Simulation summary

## SrNi2Ir (space group Pmmn)
r²SCAN results
Sr 4d contribution to N(EF) in states per eV per Sr atom: 0.11
Ni 3d contribution to N(EF) in states per eV per Ni atom: 0.64
Ir 5d contribution to N(EF) in states per eV per Ir atom: 0.82